Within rev-vdW-DF2//r2SCAN+rVV10, the reaction O-H* + SiMe3(OMe) + H2O → O-SiMe3* + MeOH + H2O (first ligand exchange) on α-cristobalite SiO2(101) with 4.9 single silanols per nm² (1.63 nm² cell) (remark: not checked against measurements) is found to have a binding energy of both co-adsorbed molecules before reaction, negative if bound of -1.46 eV, an energy of reaction between isolated reactants and isolated products of -0.35 eV, an energy of the separated products relative to the separated reactants, at the best site found of -0.42 eV, a reaction energy from separated reactants to adsorbed products, before desorption of -1.42 eV and an energy cost of releasing both volatile products from the surface into the gas phase of 1.06 eV.
Within rev-vdW-DF2//r2SCAN+rVV10, the etch step (*N)2(*NH)Si(OH) + HF(g) + H2O(g) → (*N)2(*NH)SiF + H2O(g) + H2O(g) (HF replacing OH, with H2O as the proton's relay) on β-Si3N4(0001) with 6.0 NH2 and 6.0 NH per nm² (1.50 nm² cell) (remark: not checked against measurements) is found to have an energy of co-adsorption of both molecules prior to reaction (exothermic negative) of -1.27 eV, an E(separated products) − E(separated reactants) of -0.23 eV, a reaction energy from separated reactants to adsorbed products of -1.15 eV and an energy cost of releasing both volatile products from the surface into the gas phase of 0.93 eV.
Within rev-vdW-DF2//r2SCAN+rVV10, the etch step (*Si)SiBr3 + HF(g) + H2O(g) → *SiH + H2O(g) + SiBr3F(g) (HF breaking the last Si-Si back bond, with H2O as the proton's relay) on (111) surface of silicon with one H atop every top-layer Si atom (1.15 nm² supercell) (remark: not checked against measurements) is found to have an E_ads of both molecules together before reaction (negative if bound) of -0.72 eV, an E_rxn, isolated reactants to isolated products of -0.78 eV, a reaction energy from the separated reactants to the adsorbed products, before desorption of -1.21 eV and a total desorption energy of both volatile products of 0.42 eV.